{"formula": "2H-tungsten diselenide", "case": "W-site Ti (Ti_W), 2H polytype, at the measured lattice, charge 0, atom: Ti with 6 Se at 2.52 to 2.53 Å, part of the defect", "xc": "r²SCAN", "remark": "the ground state's spin is unsure", "ground-state q_Bader(Ti) [e]": 1.50}
{"formula": "monoclinic HfO2(010) between TiN(001) electrodes", "case": "Ti atom (bonded to 6 N at 2.07 to 2.17 Å; bonded to the added N; in the electrode's outer plane) at interstitial N (2.1 Å into the monoclinic HfO2(010) from the electrode's outer plane) in a stack", "xc": "r²SCAN", "remark": "one small model of the interface; the stack has a lower, rebuilt form; includes a wider rearrangement of the stack; atoms move off their sites", "net atomic charge of Ti from Bader analysis of the ground state [e]": 1.92}
{"formula": "bare (001) surface of C54-TiSi2", "case": "surface Ti atom (bonded to 8 Si, and to S of the adsorbate; level with the adsorbate-free surface's top heavy atom) beside intact adsorbed thiophene, surface concentration Γ = 0.64 nm⁻²", "xc": "r²SCAN on r²SCAN+rVV10 geometries", "remark": "the thin slab distorts; the surface is metastable, as it has a lower form", "Bader atomic charge q(Ti) in the electronic ground state [e]": 1.27, "q_Bader(Ti) with the core hole (hole charge included) [e]": 0.87}
{"formula": "bare, unpassivated (100) TiN", "case": "surface Ti atom (bonded to 5 N, and to C of the adsorbate; 0.1 Å below the adsorbate-free surface's top heavy atom; one of 2 alike) beside intact adsorbed CoCp(CO)2, surface concentration Γ = 0.86 nm⁻²", "xc": "r²SCAN on r²SCAN+rVV10 geometries", "remark": "partly dissociated, with a bond stretched by over 18%", "Bader atomic charge q(Ti) in the electronic ground state [e]": 1.83, "q_Bader(Ti) with the core hole (hole charge included) [e]": 1.45, "highest minus lowest initial-state Ti 2p3/2 core-level shift (CLS) among like atoms [eV]": 0.31}
{"formula": "nickel monoaluminide", "sg": "Pm-3m, no. 221", "case": "Ti substituting for Al at the (110) antiphase boundary, R = 1/2[1-11], after in-plane sliding away from the ideal structure", "xc": "r²SCAN", "Bader charge of Ti at the site nearest the fault plane [e]": 1.34, "distance between titanium and its closest atom, for Ti on the site nearest the fault plane [angstrom]": 2.463, "Bader charge of Ti far from the fault [e]": 1.40, "nearest-neighbor distance of Ti far from the fault [angstrom]": 2.485, "ΔV_rel at a site remote from the fault plane [Å^3]": 3.5}
{"formula": "Ti atom inserted into amorphous Ta50N32O18", "case": "relaxed from the largest voids, site-averaged", "xc": "r²SCAN", "remark": "a learned potential made the glass", "QTAIM charge of Ti at the equilibrium position [e]": 1.74, "volume assigned to titanium at rest by Bader partitioning of the charge density [Å^3]": 9.3, "magnetic moment of Ti at its equilibrium site [μ_B]": 0.0, "separation of the titanium atom from its closest neighbor in the relaxed state [angstrom]": 1.89}
{"formula": "clean (101)-oriented anatase-type TiO2 surface", "case": "surface Ti atom (bonded to 4 O, and to F of the adsorbate; 0.8 Å below the adsorbate-free surface's top heavy atom) beside reacted MoF6 (split into F5Mo (on O and Ti) and F (on Ti)), surface concentration Γ = 0.86 nm⁻²", "xc": "r²SCAN on r²SCAN+rVV10 geometries", "remark": "other products may be lower", "Bader atomic charge q(Ti) in the electronic ground state [e]": 2.33}
{"formula": "hydroxylated α-Al2O3(0001) slab carrying 15.3 bridging OH groups per square nanometer of surface", "case": "Ti atom (bonded to 4 O, and to O of the surface) of intact adsorbed Ti(OiPr)4, surface concentration Γ = 0.73 nm⁻²", "xc": "r²SCAN on r²SCAN+rVV10 geometries", "remark": "less sure, as electrons probably drifted into a level that the hole pulls down", "q_Bader(Ti) with the core hole (hole charge included) [e]": 2.03, "ΔN_Bader of the adsorbate (core-hole state minus ground state, overestimates charge transfer)": 0.21}
{"formula": "Ti-for-Ta substitution in amorphous Ta4N5", "case": "site-averaged", "xc": "r²SCAN", "remark": "a learned potential made the glass", "Ti Bader charge [e]": 1.77, "volume assigned to titanium by Bader partitioning of the charge density [Å^3]": 8.9, "Ti magnetic moment [μ_B]": 0.0, "distance between Ti and the closest atom [angstrom]": 1.99}
{"formula": "rhenium", "sg": "P63/mmc, no. 194", "case": "vacancy-assisted Ti migration, on the Re sublattice, in a pair with one Re vacancy", "xc": "r²SCAN", "Bader charge of Ti in the lowest-energy configuration [e]": 1.37, "magnetic moment of Ti in the lowest-energy state [μ_B]": 0.0, "defect relaxation volume in the ground state [Å^3]": -3.0, "minimum Ti-Re distance in the ground state [angstrom]": 2.62}
{"formula": "bare Si(100), with buckled dimers (p(2×2))", "case": "Ti atom (bonded to 4 N, and to 2 Si of the surface) of intact adsorbed Ti(NMe2)4, coverage 0.85 per nm²", "xc": "r²SCAN on r²SCAN+rVV10 geometries", "remark": "partly dissociated, with a bond stretched by over 18%; less sure, as electrons probably drifted into a level that the hole pulls down", "q_Bader(Ti) with the core hole (hole charge included) [e]": 1.55, "ΔN_Bader of the adsorbate (core-hole state minus ground state, overestimates charge transfer)": 0.77}
{"formula": "amorphous HfO2 and amorphous SiO2 between TiN(001) electrodes with 1.7 more O per nm²", "case": "Ti atom (bonded to 6 N at 1.88 to 2.41 Å; bonded to the added N; 0.3 Å outside the electrode's outer plane against the amorphous HfO2) at interstitial N (2.1 Å into the amorphous HfO2 from the electrode's outer plane) in a stack", "xc": "r²SCAN", "remark": "one small model of the interface; includes a wider rearrangement of the stack", "net atomic charge of Ti from Bader analysis of the ground state [e]": 1.99}
{"formula": "adsorbate-free W(110)", "case": "Ti atom (in C8H23N4Ti; bonded to H and 4 N) of reacted Ti(NMe2)4 (split into C8H23N4Ti (on W) and H (on W)), surface concentration Γ = 0.88 nm⁻²", "xc": "r²SCAN on r²SCAN+rVV10 geometries", "remark": "other products may be lower", "Bader atomic charge q(Ti) in the electronic ground state [e]": 1.91, "q_Bader(Ti) with the core hole (hole charge included) [e]": 1.53, "ΔN_Bader of the adsorbate (core-hole state minus ground state, overestimates charge transfer)": 1.08}
{"formula": "orthorhombic Hf0.5Zr0.5O2 sandwiched between two TiN(111) electrodes", "case": "Ti atom (bonded to 4 N at 2.07 to 2.13 Å and 1 O at 2.19 Å; bonded to the added N; in the electrode's outer plane that the polarization points away from) at N on O's site (1.4 Å outside the electrode's outer plane that the polarization points away from) in a stack", "xc": "r²SCAN", "remark": "one small model of the interface; the stack's own moments are left out", "net atomic charge of Ti from Bader analysis of the ground state [e]": 1.56}
{"formula": "tantalum", "sg": "Im-3m, no. 229", "case": "titanium on the tantalum sublattice at the γ_us configuration for (110) slip by 1/2[1-11]", "xc": "r²SCAN", "Bader charge of Ti at the site nearest the fault plane [e]": 0.98, "distance between titanium and its closest atom, for Ti on the site nearest the fault plane [angstrom]": 2.835, "Bader charge of Ti far from the fault [e]": 1.05, "nearest-neighbor distance of Ti far from the fault [angstrom]": 2.869, "ΔV_rel at a site remote from the fault plane [Å^3]": -0.9}
{"formula": "Ti3AlC(001)/m-HfO2(001)/Ti3AlC(001) stack", "case": "Ti atom (bonded to 2 C at 2.09 to 2.10 Å and 4 Al at 2.78 to 2.99 Å; 4.1 Å into the electrode from the electrode's outer plane) in a stack", "xc": "r²SCAN", "remark": "one small model of the interface; the stack's own moments are left out", "net atomic charge of Ti from Bader analysis of the ground state [e]": 1.23}
{"formula": "single titanium atom on free-standing graphene with a V6 hexavacancy (one ring)", "case": "where the atom settles on the sheet", "xc": "r²SCAN+rVV10", "Ti Bader charge [e]": 1.62, "site-projected moment of Ti (Hirshfeld scheme) [μ_B]": 1.16, "net spin moment [μ_B]": 1.04, "shortest titanium–carbon distance [angstrom]": 2.23}
{"formula": "single Ti adatom on a free-standing pristine 1H-MoS2 monolayer", "case": "where the atom settles on the sheet", "xc": "r²SCAN+rVV10", "Ti Bader charge [e]": 1.24, "site-projected moment of Ti (Hirshfeld scheme) [μ_B]": 2.02, "net spin moment [μ_B]": 4, "shortest titanium–sulfur distance [angstrom]": 2.33, "shortest titanium–molybdenum distance [angstrom]": 2.99}
{"formula": "gaseous bis(cyclopentadienyl)dimethyltitanium (TiCp2Me2)", "case": "Ti atom (bonded to 12 C), free gas-phase molecule", "xc": "r²SCAN on r²SCAN+rVV10 geometries", "Bader atomic charge q(Ti) in the electronic ground state [e]": 1.78, "q_Bader(Ti) with the core hole (hole charge included) [e]": 1.46}
{"formula": "Ru(0001) slab with H adatoms in threefold fcc sites at full monolayer coverage", "case": "Ti atom (in C8H25N4Ti, which has no bond to the surface; bonded to 4 N) of reacted Ti(NMe2)4 (turned into C8H25N4Ti (with H from the slab, with no bond to the surface)), surface concentration Γ = 0.99 nm⁻²", "xc": "r²SCAN on r²SCAN+rVV10 geometries", "remark": "other products may be lower; a charge-transfer final state, so the main line may lie higher", "q_Bader(Ti) with the core hole (hole charge included) [e]": 1.63, "ΔN_Bader of the adsorbate (core-hole state minus ground state, overestimates charge transfer)": 1.07}
{"formula": "indium phosphide", "sg": "F-43m, no. 216", "case": "Ti_In at the (111) intrinsic stacking fault, net charge +1 e", "xc": "r²SCAN (VASP)", "Bader charge of Ti at the site nearest the fault plane [e]": 1.6, "distance from Ti on the site closest to the fault plane to its nearest P neighbor [angstrom]": 2.412, "off-site shift Δr(Ti) at the site closest to the fault [angstrom]": 0.01, "Bader charge of Ti far from the fault [e]": 1.6, "distance from Ti to its nearest P neighbor in the bulk-like region far from the fault [angstrom]": 2.418, "distance of the Ti atom from its ideal site in the bulk-like region far from the fault [angstrom]": 0.00}
{"formula": "monoclinic ZrO2(010) sandwiched between TiN(001) electrodes with an excess of 5.5 O atoms/nm²", "case": "Ti atom (bonded to 2 O at 1.95 to 2.23 Å and 4 N at 1.97 to 2.19 Å; 3.1 Å from the defect's centre; in the electrode's outer plane) at Al on N's site (2.0 Å into the monoclinic ZrO2(010) from the electrode's outer plane) in a stack", "xc": "r²SCAN", "remark": "one small model of the interface; includes a wider rearrangement of the stack; atoms move off their sites", "net atomic charge of Ti from Bader analysis of the ground state [e]": 1.99}
{"formula": "aluminum", "sg": "Fm-3m, no. 225", "case": "Ti_Al at the (111) intrinsic stacking fault", "xc": "r²SCAN (VASP)", "Bader charge of Ti at the site nearest the fault plane [e]": 1.0, "distance from Ti on the site closest to the fault plane to its nearest Al neighbor [angstrom]": 2.788, "off-site shift Δr(Ti) at the site closest to the fault [angstrom]": 0.09, "Bader charge of Ti far from the fault [e]": 1.0, "distance from Ti to its nearest Al neighbor in the bulk-like region far from the fault [angstrom]": 2.809, "distance of the Ti atom from its ideal site in the bulk-like region far from the fault [angstrom]": 0.00}
{"formula": "one titanium atom on an unsupported 1H-WS2 monolayer with two neighbouring sulfur vacancies on the upper side", "case": "as adsorbed, incident from above", "xc": "r²SCAN+rVV10", "Ti Bader charge [e]": 1.16, "site-projected moment of Ti (Hirshfeld scheme) [μ_B]": 0.00, "net spin moment [μ_B]": 0, "shortest titanium–tungsten distance [angstrom]": 2.57, "shortest titanium–sulfur distance [angstrom]": 2.73}